Computed values

Formula	Space group	Theory	Density of states N(E) averaged over approximately EF ± 0.2 eV [states/eV per atom]	Mean carrier speed at the Fermi energy [10⁵ m/s]
Nb2Mo	I4/mmm, #139	r2SCAN+SOC	0.879	5.425